- Bi2 Si1 Ti4, (101) film, approximately 9 Å thick, indexed in the unit cell of the ordered structure: HSEsol near-Fermi-level density of states (DOS, window half-width ≈ 0.2 eV) 0.640 states/eV per atom
- tetragonal In1 N1 Sc2 V1 [P4/mmm]: LDA near-Fermi-level density of states (DOS, window half-width ≈ 0.4 eV) 0.679 states/eV per atom, spin polarisation near the Fermi level -8.66 %, largest local magnetic moment (spin contribution) 0.984 μB
- orthorhombic ordered Rb0.5Cs0.5Au2As [F222]: HSE06 (remark: doubtful) refractive index at 589 nm 4.531
- AuCuTeSe3 [P21/m], Nb substituting for Te, 1 in 4: HSE06 (remark: doubtful: it includes the strain energy of another functional's geometry) substitution energy E_sub 2.33 eV
- GdCuCd [P-62m], (10-10) surface, 6.4 Å film: HSE06 calculated electronic band gap 0.00 eV
- tetragonal lanthanum antimonide(110) [P4/mmm], film thickness 11.7 Å: LDA (remark: doubtful) near-Fermi-level density of states (DOS, window half-width ≈ 0.2 eV) 0.527 states/eV per atom
- Y6AuAg5 [P2/m], La substituting for Y (14-fold site), 1 in 12: r2SCAN-L (remark: doubtful: it includes the strain energy of another functional's geometry) substitution energy E_sub 0.20 eV
- monoclinic Al1 Ga1 N1 P1 [Cm], Vac_N^{0} (site 1 of 3), 36 atoms per supercell, pure elements as reference: r2SCAN+rVV10 energy of formation 4.02 eV
- α-Ti3C2Si: LDA near-Fermi-level density of states (DOS, window half-width ≈ 0.4 eV) 0.309 states/eV per atom
- trigonal Ge1 Pd2 [P31m], Sn_Pd (11-fold site), on 1 of 18 sublattice sites: HSE06 substitution energy E_sub 1.83 eV
- Zr2CrTiMn2 [Cmcm]: PBEsol incompressibility 174 GPa
- tetragonal Ga2 S1 Si1(110) [I-42d], film thickness 7.8 Å: r2SCAN+D3(BJ)-ATM E_vac − E_VBM 5.32 eV
- MgCd4SeTe4 [Cm], (010) surface, 9.1 Å film: PBEsol surface energy 0.29 J/m2
- rhombohedral Hg1 Mn1 O3 [R-3], Mn_Hg^{0}, 30-site supercell: PBEsol total spin moment per cell 5 μB, largest local magnetic moment (spin contribution) 3.935 μB
- hexagonal Cu1 Ge1 Ti1(11-20) [P63mc], film thickness 8.1 Å: OFR2 near-Fermi-level density of states (DOS, window half-width ≈ 0.2 eV) 0.716 states/eV per atom
- tetragonal In8 Se1(100) [I4/mmm], film thickness 11.3 Å: r2SCAN work function Φ 4.05 eV
- orthorhombic Ge2 Ni2 Si2 Ti1 V1 [Fmmm]: WC (remark: doubtful: it includes the strain energy of another functional's geometry) mixing enthalpy with respect to I4/mmm TiVNi2Si4 and I4/mmm TiVNi2Ge4 17.67 meV atom⁻¹
- CsCdAs [P4/nmm], (100) surface, 13.8 Å film: LDA electron affinity (EA) 2.94 eV
- BaPdGa [P63/mmc], Sr substituting for Ba, 12.5% Sr: LDA near-Fermi-level density of states (DOS, window half-width ≈ 0.4 eV) 0.724 states/eV per atom
- rhombohedral Cu2 La1 Ni1 [R3m], Vac_Cu^{0} (6-fold site), 32 atoms per supercell, pure elements as reference: PBEsol energy of formation 1.45 eV
- monoclinic Hf1 Lu3 N4 Sc1 [Cm]: OFR2 (remark: doubtful: it includes the strain energy of another functional's geometry) mixing enthalpy with respect to I4/m Sc4HfN4 and I4/m Lu4HfN4 9.227 meV atom⁻¹
- Y2IrSi2 [P4/mbm], (100) surface, 6.4 Å film: r2SCAN+SOC surface energy 1.58 J/m2
- orthorhombic ordered Si0.5Ge0.5C [Pmn21]: r2SCAN incompressibility 193 GPa
- tetragonal Al1 Li2 Se4 Tl1 [I-4], Vac_Tl^{0}, 40-site supercell: WC total spin moment per cell 1 μB, largest local magnetic moment (spin contribution) 0.176 μB
- tetragonal Ag1 Au1 Ca6 [I4/mmm], H_i^{0}, 32-site supercell: HSE06 near-Fermi-level density of states (DOS, window half-width ≈ 0.4 eV) 0.706 states/eV per atom
- monoclinic Ag2 Hg1 Se3 Si1 Te1(010) [Cm], film thickness 12.5 Å: vdW-DF2 electron affinity (EA) 4.93 eV
- MgLa2Al [P4/mmm], (110) surface, 8.0 Å film: HSE06 (remark: doubtful: the cells may differ in a second way, such as a distortion that only some of them made, so their differences needn't come from the stated change) near-Fermi-level density of states (DOS, window half-width ≈ 0.2 eV) 0.725 states/eV per atom
- Rh6SnSb [Fm-3m], In substituting for Sn, 1 in 4: r2SCAN+SOC near-Fermi-level density of states (DOS, window half-width ≈ 0.4 eV) 0.922 states/eV per atom
- rhombohedral In3 Se2 [R-3m], Ar_i^{0}, indium-rich, 35 atoms/cell: r2SCAN+D3(BJ)-ATM (remark: doubtful: it includes the strain energy of another functional's geometry) energy of formation 1.71 eV
- tetragonal La5 S4 Tl1 [I4/m]: SOGGA formation enthalpy -1.79 eV atom⁻¹
- titanium trialuminide, (111) film, thickness of about 9 Å, with substitution of the outermost Al by Rh: v2-sregTM near-Fermi-level density of states (DOS, window half-width ≈ 0.2 eV) 0.754 states/eV per atom
- tetragonal Al1 Cu3 S4 [I-42m], Al_Cu^{0} (site 1 of 2), 40-site supercell: optB88-vdW near-Fermi-level density of states (DOS, window half-width ≈ 0.4 eV) 0.561 states/eV per atom